Simulation summary

formula & system & functional & remark & reaction energy for dissociation at 0 K [eV] \\
\hline
gas-phase dissociation InMe(Me-amd)⁺ → In(Me-amd) + CH3⁺ & Me-amd: N,N'-dimethylacetamidinato & ωB97M-V//ωB97X-D3(BJ) & not checked against measurements & 5.30 \\
the gas-phase dissociation SOF4⁺ → SF4⁺ + O & - & ωB97M-V//ωB97X-D3(BJ) & not checked against measurements & 3.17 \\
OAc + H⁺ dissociation channel of isolated AcOH⁺ & parent molecule: acetic acid & ωB97M-V//ωB97X-D3(BJ) & not checked against measurements & 7.68 \\
gas-phase dissociation SeH(iPr)⁻ (in loosely held pieces) → SeH + iPr⁻ & - & ωB97M-V//ωB97X-D3(BJ) & not checked against measurements; the ion is at best metastable & 2.56 \\
gas-phase dissociation tBuF⁺ → CH3CF(CH2)CH3⁺ (rearranged) + H & parent molecule: tert-butyl fluoride & ωB97M-V//ωB97X-D3(BJ) & not checked against measurements & 0.83 \\
gas-phase dissociation Mo(NtBu)(NH2)⁺ → Mo(NH2) + NtBu⁺ (rearranged) & - & ωB97M-V//ωB97X-D3(BJ) & not checked against measurements; a structure keeps a stray imaginary mode & 3.97 \\
gas-phase fragmentation of the AlOCl⁻ anion to O⁻ and neutral AlCl & - & ωB97M-V//ωB97X-D3(BJ) & not checked against measurements & 4.32 \\
gas-phase dissociation Hf(vinyl)4⁺ (rearranged) → Hf(vinyl)3 + C2H3⁺ & - & ωB97M-V//ωB97X-D3(BJ) & not checked against measurements & 6.59 \\
dissociation of AsHF⁻ into AsF⁻ and H in the gas phase & - & ωB97M-V//ωB97X-D3(BJ) & not checked against measurements & 2.97 \\
the gas-phase dissociation Si(CF3)Cl⁺ → SiCl⁺ + CF3 & - & ωB97M-V//ωB97X-D3(BJ) & not checked against measurements & 0.65 \\
splitting of a free, rearranged NbBr$_{5}$⁺ ion into neutral NbBr$_{4}$ and a singly charged bromine cation & - & ωB97M-V//ωB97X-D3(BJ) & not checked against measurements; far from the other functionals & 4.38 \\
the gas-phase dissociation IrCp(CO)(NMe3)⁻ (in loosely held pieces) → Ir(CO)(NMe3) + Cp⁻ & - & ωB97M-V//ωB97X-D3(BJ) & not checked against measurements & 1.34 \\